First-principles data

Formula; Symmetry; System; observed; Functional; Remark; Result
L12 PtPd3; -; (001)-plane biaxial strain: -1%; -; PET-OMat-S (machine-learned potential); -; volume 15.3 Å³ per atom
ZrIr2Li; P4/mmm; lattice fixed to that of ZrIr2Zn; -; vdW-DF2; -; density of states within about 0.2 eV of the Fermi level 0.650 states/eV per atom
In2LuAlSe4S2; P1; -; -; MACE-MPA-0+D3(BJ) (machine-learned potential); -; "shear modulus (Hill average) 24.11 GPa; Young's modulus (Hill average) 64.49 GPa; highest zone-centre vibration of the computed cell 315.2 cm⁻¹; energy of mixing from In2LuAlS6 and In2LuAlSe6 in the R3 structure 5.098 meV/atom; Poisson's ratio (Hill average) 0.338; longitudinal speed of sound in a polycrystal 4.093 km/s"
Hf2NbSi; P4/mmm; -; -; PET-OMAD-S (machine-learned potential); without LO-TO splitting; highest zone-center phonon 267 cm⁻¹
Pd2Pt2Al; C2/m; -; -; EAM (force field); -; volume 14.8 Å³ per atom
HfThI8; I-4m2; -; -; EV93; -; hole mass (harmonic mean over directions) 0.686 m_e
Sc2ZnIn; P4/mmm; -; -; r²SCAN; without LO-TO splitting; highest zone-center phonon 228 cm⁻¹
MgZn5Te6; P3m1; -; -; r²SCAN; -; "density 5.252 g/cm³; mean distance to the nearest neighbour 2.661 Å; lattice constant a 4.348 Å; lattice constant c 21.57 Å; mean distance from the Te site to its 4 nearest neighbours 2.674 Å"
Ti3WRu4; Pmmm; -; -; HSE; -; formation energy -0.67 eV per atom
Ca2AlVO6; Fm-3m; -; -; N12; without LO-TO splitting; highest zone-center phonon 869 cm⁻¹
ordered Hf0.5Ti0.5GeO4; Cmm2; -; -; r²SCAN; -; formation energy -2.61 eV per atom
MoZrTa2Si2; Fmm2; -; -; DFT-LDA; -; formation energy -0.56 eV per atom
CuMg2As2O8; P-1; -; -; MACE-MPA-0 (machine-learned potential); -; "shear modulus (Hill average) 37.95 GPa; Young's modulus (Hill average) 96.34 GPa; Poisson's ratio (Hill average) 0.269; longitudinal speed of sound in a polycrystal 5.531 km/s; transverse speed of sound in a polycrystal 3.108 km/s; elastic Debye temperature 441.6 K"
MoTaNbC3; P-3m1; -; -; r²SCAN; -; calculated band gap 0.00 eV
MgAs2; I4122; +1.8% shear deformation between [110] and [001]; -; r²SCAN; -; "energy relative to the unstrained cell 0.663 meV/atom; shear stress 0.486 GPa"
tetragonal zircon BiVO4; -; -; BiVO4 (phase not stated): refractive index 2.45 (at 670 nm, mean index); HSE06+BSE; -; "binding energy of the lowest direct exciton 0.465 eV; energy of the lowest bright exciton 3.268 eV; refractive index at 589 nm with excitons 2.469"